compound  space group  case  theory  result
CaLaNi2S6  Fm-3m  -  DFT-PBEsol  DOS near E<sub>F</sub> (about ±0.2 eV) 0.655 states/eV per atom
orthorhombic Nb<sub>2</sub>TaN<sub>3</sub>  Amm2, No. 38  uniaxial strain ε = -0.75% along [100]  DFT-PBEsol  DOS near E<sub>F</sub> (about ±0.2 eV) 0.095 states/eV per atom; strain energy E<sub>s</sub> 1.555 meV per atom; σ<sub>uniaxial</sub> (tensile > 0) -5.882 GPa
tetragonal Al<sub>3</sub>Cu  P4/mmm, No. 123  -  LAK  DOS near E<sub>F</sub> (about ±0.2 eV) 0.282 states/eV per atom; relative total energy (C2/m phase taken as zero) -31.32 meV per atom
hexagonal TiY<sub>3</sub>O<sub>6</sub>  P-62m, No. 189  (0001) in-plane biaxial strain of +1%  DFT-PBEsol  DOS near E<sub>F</sub> (about ±0.2 eV) 0.467 states/eV per atom; degree of spin polarisation around E<sub>F</sub> 69.86 %; maximum spin magnetic moment on a single atom 0.504 μ_B; strain energy E<sub>s</sub> 1.344 meV per atom; average in-plane stress (σ<sub>xx</sub> + σ<sub>yy</sub>)/2 (tensile > 0) 1.471 GPa
tetragonal Ni<sub>3</sub>Pd<sub>3</sub>CoMn  P-4m2, No. 115  -  DFT-PBEsol  DOS near E<sub>F</sub> (about ±0.2 eV) 1.092 states/eV per atom; degree of spin polarisation around E<sub>F</sub> -68.65 %; maximum spin magnetic moment on a single atom 3.681 μ_B
tetragonal ZrNbPb<sub>2</sub>O<sub>6</sub>  P4/mmm, No. 123  (001) in-plane biaxial strain of +2%  DFT-r2SCAN  DOS near E<sub>F</sub> (about ±0.2 eV) 0.356 states/eV per atom; strain energy E<sub>s</sub> 10.92 meV per atom; average in-plane stress (σ<sub>xx</sub> + σ<sub>yy</sub>)/2 (tensile > 0) 6.043 GPa
NaCl-type ScS  -  -  DFT-PBE  DOS near E<sub>F</sub> (about ±0.2 eV) 0.544 states/eV per atom; average v<sub>F</sub> 7.107 10⁵ m/s
orthorhombic Mo<sub>2</sub>Hf<sub>2</sub>CN  Cmmm, No. 65  in the unit cell of Ti<sub>2</sub>Mo<sub>2</sub>CN  PW91  DOS near E<sub>F</sub> (about ±0.2 eV) 0.590 states/eV per atom